DFT results

Crystal, Space group, Functional, Bulk modulus K [GPa]
schneiderhöhnite (Fe4As5O13), -, r2SCAN+U, 50
Ba4Au7SbF32, P1, r2SCAN, 26
monoclinic LiMnO2, C2/m, r2SCAN+U, 111
ZnWN2, P63mc, r2SCAN+rVV10, 275
YNiGe3, Cmmm, r2SCAN, 106
TlBC4N4, I41/a, r2SCAN+rVV10, 16
Sc2Ir5BeB2, P4/mbm, r2SCAN, 250
Nd2NiRu, P21/m, r2SCAN, 67
Ba4Zr3TiO12, P4/mmm, r2SCAN+rVV10, 170
Ca2YBiO6, P21/c, r2SCAN, 134
A15 Nb3Pt, -, PBEsol, 224
TiV2O6, Cm, r2SCAN+U+rVV10, 157
Na4Ti5O12, C2/m, r2SCAN, 76
CaYAl4, F-43m, r2SCAN, 73
W2FeB2, Immm, r2SCAN, 319
Zr4NbC4, I4/m, r2SCAN, 198